Computed values

AsBaCaSb (#19)
functional: r²SCAN
magnetic moment: 0.00 μB/atom

Cs$_2$O$_3$Te (#156)
functional: r2SCANh
magnetic moment: 0.00 μB/atom

ordered In$_{0.2}$Al$_{0.8}$As (#82)
functional: r²SCAN
magnetic moment: 0.00 μB/atom

BiCsF$_6$Pb (#63)
functional: r²SCAN
magnetic moment: 0.00 μB/atom

RbLaS2 (R-3m, No. 166)
functional: r²SCAN
magnetic moment: 0.00 μB/atom

BiCsLu$_2$O$_6$ (#12)
functional: r²SCAN
magnetic moment: 0.00 μB/atom

CoScTe (#62)
functional: r²SCAN
magnetic moment: 0.00 μB/atom

BaCd(CO3)F2 (P63/m)
functional: r²SCAN
magnetic moment: 0.00 μB/atom

Cl$_2$HSc (#12)
functional: r2SCAN+rVV10
magnetic moment: 0.00 μB/atom

AsIr (#62)
functional: r2SCAN+rVV10
magnetic moment: 0.00 μB/atom

Bi$_2$HgO$_2$Se$_2$ (#115)
functional: HSE06+D3
magnetic moment: 0.00 μB/atom

Ag$_3$F$_7$Ni$_2$ (#2)
functional: r2SCAN+U
magnetic moment: 0.00 μB/atom